* LaAlSe₂ [Pmn2₁]: PET-OMat-S (machine-learned potential) volume 25 A^3/atom
* B2PAs [I-42d], +0.8% biaxial strain in the (100) plane: r²SCAN volume 13 A^3/atom
* AgMg₄Zn [Cmmm]: rVV10 volume 20 A^3/atom
* TiMnCoSn [F-43m], +3% biaxial strain in the (001) plane: HISS volume 14 A^3/atom